## Ca2Hf3O8 (C2/m)
DFT-r2SCAN results
volume per atom: 14.1 Å^3/atom

## NbV3O8 (Cm)
r2SCAN+U results
shear elastic modulus: 56 GPa
tensile modulus: 151 GPa

## GeSi2O6 (C2/c)
DFT-r2SCAN results
bulk modulus B_0: 25 GPa

## dipotassium imidodisulfate (K2NHS2O6) (C2/c), (100) surface plane
DFT-r2SCAN results
γ_surf: 0.17 J m⁻²

## VCo (Pm-3m)
DFT-r2SCAN results
D_calc: 7.58 g cm⁻³
E_hull (compound itself excluded from the hull): -52 meV per atom
energy of cohesion: 4.83 eV/atom
total density of states (TDOS) at E_F: 0.42 per eV per atom

## barium monosilicide (BaSi) (Cmcm)
DFT-r2SCAN results
shear elastic modulus: 21 GPa
tensile modulus: 53 GPa

## Ca2BeSi2O7 (P-421m)
DFT-HSE06 results
calculated direct band gap: 7.16 eV

## Mg4VO5 (R-3m), double counting: following, bands: r2scan, kelvin: 600
r2SCAN+DMFT at 600 K results
magnetic-ion character at the poorer band edge in DMFT, set to 0 if gapless or if a wide band determines the gap: 91 %

## Ca5Sb3 (P63/mcm), (0001) surface plane
DFT-PBEsol results
vacuum work function: 2.38 eV

## dimorphite (tetraarsenic trisulfide) (Pnma)
DFT-HSE06 results
calculated direct band gap: 2.71 eV

## FePd12Sn3 (P4/mmm), (114) surface plane
DFT-r2SCAN results
vacuum work function: 4.75 eV

## Gd3TlC (Pm-3m)
DFT-r2SCAN results
calculated electronic band gap: 0.00 eV

## trirutile V2WO6
spin-polarised G0W0@HSE06 results
HSE06+G0W0 offset of the lowest empty d level above the conduction band minimum: 0.00 eV

## Zr2Mn12GaSn11 (P-6m2), (0001) surface
DFT-r2SCAN results
γ_surf: 0.80 J m⁻²

## TiTa3C4 (Pm-3m)
DFT-r2SCAN results
volume per atom: 10.9 Å^3/atom

## La3Mg4Sn4 (Immm), no spin
DFT-r2SCAN results
shear elastic modulus: 23.3 GPa
tensile modulus: 60.6 GPa

## AgCu2SbTe4 (I-4)
r2SCAN+rVV10 results
volume per atom: 29.1 Å^3/atom

## MnCu4Sn (F-43m)
DFT-r2SCAN results
volume per atom: 13.8 Å^3/atom

## Ba4P2O (Cmce)
DFT-HSE06 results
calculated electronic band gap: 1.63 eV

## AlGeSe3 (P-31m)
rev-vdW-DF2 results
net magnetic moment μ: 0.00 μ_B/atom

## BaSrMgWO6 (F-43m)
r2SCAN+U results
bulk modulus B_0: 140 GPa

## CaCo2Si2 (I4/mmm)
r2SCAN+DMFT at 600 K with a fixed double counting, paramagnetic results
DMFT spectral gap in the paramagnetic state: 0.0 eV
DMFT mass renormalization: 1.17

## V3Zn2N (P4132), (110) surface plane
DFT-r2SCAN results
vacuum work function: 4.26 eV

## rutile zinc fluoride (P42/mnm)
DFT-HSE06 results
calculated direct band gap: 6.18 eV
measured: band gap 7.0 eV